DFT results

1. YCo6Ga6 (Immm): r²SCAN mean Bader effective charge Q_B of Y 1.65 e, mean Bader effective charge Q_B of Co -0.22 e, mean Bader effective charge Q_B of Ga -0.06 e
2. FeAgAl2 (P4/mmm): r²SCAN iron 3d density of states at the Fermi energy per eV per iron atom 0.53, silver 4d density of states at the Fermi energy per eV per silver atom 0.053, aluminum 3p density of states at the Fermi energy per eV per aluminum atom 0.18
3. TiMn4Al3 (P4/mmm): r²SCAN net magnetic moment μ 1.39 μB per atom
4. NbPd2Pt (Pmmn): r²SCAN E_form -0.56 eV per atom
5. Ba2RhC2 (P-3m1): r²SCAN resistivity–mean free path product along the worst axis 28.8 ×10⁻¹⁶ Ω m²
6. ZnTeF6 (R-3): r²SCAN energy offset between the first and second valence bands 2.13 eV
7. MgNb2Rh3Bi3 (Cc): r²SCAN shifted to the HSE06 gap calculated absorption edge offset above E_g 0.22 eV, E_onset (direct absorption, α = 10/μm) 1.73 eV, direct absorption coefficient at 589 nm 31 per μm, ideal solar cell efficiency for a 0.5 μm thick absorber with direct absorption only 27.1 %
8. Ca2Ir3PdGa4 (P-4m2): r²SCAN number of electrons in occupied 5d states per Ir atom 8.3, barycentre of the filled part of the Ir 5d band referenced to the Fermi energy -2.52 eV, number of electrons in occupied 4d states per Pd atom 9.3, barycentre of the filled part of the Pd 4d band referenced to the Fermi energy -3.49 eV, number of electrons in occupied 4s states per Ga atom 1.2, barycentre of the filled part of the Ga 4s band referenced to the Fermi energy -6.97 eV